DFT results

With r2SCAN, we obtain for ordered La$_{4}$PtSeTe$_{1.5}$S$_{0.5}$ (No. 12) a mass per unit volume of 7.031 g/cc, a mean nearest-neighbor separation of 3.035 Å, a lattice constant a of 12.45 Å, a unit cell dimension b of 12.65 Å, a length of lattice vector c of 8.648 Å and a conventional unit-cell parameter β of 134.0 deg.
With PBEsol, we obtain for ordered ZnAl$_{1.5}$Ga$_{0.5}$Se$_{2}$S$_{2}$ (No. 16) a mass per unit volume of 3.964 g/cc, a mean nearest-neighbor separation of 2.343 Å, a lattice constant a of 5.279 Å, a unit cell dimension b of 5.298 Å, a length of lattice vector c of 10.87 Å and an average distance from Ga to its 4 nearest neighbors of 2.413 Å.